1. LaPdAlGa (Amm2), 1 + 1 superlattice: r2SCAN volumetric mass density 6.587 g/cm³, mean nearest-neighbour distance 2.724 Å, lattice parameter a 4.328 Å, unit-cell edge length b 4.420 Å, unit-cell parameter c 18.03 Å, average distance between Ga and its 3 nearest neighbours 2.548 Å
2. VWO₄ (P2₁/m), superlattice period 4 + 4: r2SCAN volumetric mass density 7.340 g/cm³, mean nearest-neighbour distance 1.908 Å, lattice parameter a 4.886 Å, unit-cell edge length b 2.905 Å, unit-cell parameter c 19.05 Å, angle between the a and c axes of the conventional cell 91.23 degrees
3. Ni₃HgGa₂ (P4/mmm): r2SCAN volumetric mass density 10.93 g/cm³, mean nearest-neighbour distance 2.506 Å, lattice parameter a 2.918 Å, unit-cell parameter c 9.213 Å, average distance between Ga and its 8 nearest neighbours 2.470 Å
4. Sc₂TeSe (R3m): r2SCAN volumetric mass density 5.407 g/cm³, mean nearest-neighbour distance 2.765 Å, lattice parameter a 3.904 Å, unit-cell parameter c 20.70 Å, average distance between Se and its 6 nearest neighbours 2.711 Å
5. Rh₂CoPt₃ (Cmmm): PBEsol volumetric mass density 16.87 g/cm³, mean nearest-neighbour distance 2.671 Å, lattice parameter a 3.815 Å, unit-cell edge length b 11.44 Å, unit-cell parameter c 3.836 Å, average distance between Pt and its 8 nearest neighbours 2.690 Å
6. LaYIr2Zn (Pmmm), 1 + 1 superlattice: r2SCAN volumetric mass density 10.71 g/cm³, mean nearest-neighbour distance 2.755 Å, lattice parameter a 4.212 Å, unit-cell edge length b 5.898 Å, unit-cell parameter c 8.456 Å, average distance between La and its 15 nearest neighbours 3.327 Å
7. Cr₈InGa (P4/n), superlattice period 2 + 2: r2SCAN volumetric mass density 8.075 g/cm³, mean nearest-neighbour distance 2.453 Å, lattice parameter a 6.515 Å, unit-cell parameter c 5.818 Å, average distance between Ga and its 14 nearest neighbours 2.707 Å, average distance between In and its 14 nearest neighbours 2.734 Å
8. TaTiCo₂ (Pmmm), superlattice period 3 + 3: PBEsol (remark: doubtful) volumetric mass density 10.84 g/cm³, mean nearest-neighbour distance 2.535 Å, lattice parameter a 2.909 Å, unit-cell edge length b 4.259 Å, unit-cell parameter c 12.86 Å, average distance between Ti and its 8 nearest neighbours 2.548 Å
9. LaScAg₂Cd₂P₄ (P3m1), superlattice period 2 + 2: HSE06 volumetric mass density 5.941 g/cm³, mean nearest-neighbour distance 2.655 Å, lattice parameter a 4.201 Å, unit-cell parameter c 27.36 Å, average distance between La and its 6 nearest neighbours 2.971 Å, average distance between Sc and its 6 nearest neighbours 2.797 Å
10. NbVC₂ (Pmmn), superlattice period 4 + 4: r2SCAN volumetric mass density 6.869 g/cm³, mean nearest-neighbour distance 2.128 Å, lattice parameter a 3.055 Å, unit-cell edge length b 4.361 Å, unit-cell parameter c 12.19 Å, average distance between Nb and its 6 nearest neighbours 2.205 Å
11. CuAgCd₁₀ (P4/mmm), superlattice period 2 + 2: r2SCAN volumetric mass density 8.847 g/cm³, mean nearest-neighbour distance 2.981 Å, lattice parameter a 3.103 Å, unit-cell parameter c 50.51 Å, average distance between Ag and its 12 nearest neighbours 3.010 Å, average distance between Cu and its 12 nearest neighbours 2.871 Å
12. VFeNiPt (P4/mmm), superlattice period 1 + 1: PBEsol (remark: doubtful) volumetric mass density 12.17 g/cm³, mean nearest-neighbour distance 2.527 Å, lattice parameter a 3.685 Å, unit-cell parameter c 7.246 Å, average distance between Pt and its 12 nearest neighbours 2.648 Å, average distance between Ni and its 12 nearest neighbours 2.537 Å